{"formula": "Re2PtC", "sg": "P-6m2", "xc": "DFT (r2SCAN)", "formation energy [eV per atom]": 0.1}
{"formula": "tetragonal Bi2Pt2Ba", "sg": "I4/mmm, tetragonal", "xc": "DFT (PBEsol)", "magnetic moment [μB per atom]": 0.0}
{"formula": "PdAu2", "sg": "C2/m", "xc": "DFT (r2SCAN)", "magnetic moment [μB per atom]": 0.0}
{"formula": "AgHgGaSe3", "sg": "C2221", "xc": "r2SCAN+D4", "volume [Å³ per atom]": 26}
{"formula": "orthorhombic Nb2MgB4", "sg": "Immm, orthorhombic", "xc": "DFT (r2SCAN)", "density [g/cm³]": 5.70, "energy above competing phases [meV/atom]": 171, "cohesive energy [eV/atom]": 6.11, "states at Fermi level [per eV per atom]": 0.31}
{"formula": "Dy2O2Te", "sg": "I4/mmm", "xc": "r2SCAN's bands with HSE06's correction to the gap (with spin-orbit coupling)", "remark": "4f levels left out", "calculated band gap with spin-orbit coupling [eV]": 1.70}
{"formula": "monoclinic PdK2F4", "sg": "C2/m, monoclinic", "case": "temperature: 300", "xc": "Boltzmann equation in PET-MAD, on a structure that the potential relaxed and DFT didn't", "share of the lattice thermal conductivity that is tunnelling between modes at 300 K by the Boltzmann equation in a learned potential [%]": 12, "share of the heat-carrying phonons' scattering that is by four-phonon collisions at 300 K by the Boltzmann equation in a learned potential [%]": 16, "free path beyond which half of the heat is carried at 300 K by the Boltzmann equation in a learned potential [nm]": 10.1}
{"formula": "hexagonal CrS", "sg": "P6_3/mmc, hexagonal", "xc": "DFT (r2SCAN)", "largest atomic moment [μB]": 3.35, "magnetisation [T]": 0.00, "size of the spin polarisation at Fermi level [%]": 0.0, "lead of parallel spins over the best other order [meV per magnetic atom]": -85, "expt.": "CrS (monoclinic, C2/c): ordered moment 3.4 μB (for Cr, neutron diffraction)"}
{"formula": "anti-Ruddlesden–Popper Ba4As2O", "xc": "hybrid DFT (HSE06)", "magnetic moment [μB per atom]": 0.0}
{"formula": "rhombohedral NiCaF6", "sg": "R-3, rhombohedral", "xc": "r2SCAN+U", "magnetic moment [μB per atom]": 0.0}
{"formula": "rhombohedral SnPb6", "sg": "R-3m, rhombohedral", "xc": "anisotropic Eliashberg theory in PBEsol", "superconducting temperature by anisotropic Eliashberg theory [K]": 5.2}
{"formula": "monoclinic AlReSi", "sg": "C2/m, monoclinic", "xc": "DFT (r2SCAN)", "volume [Å³ per atom]": 13}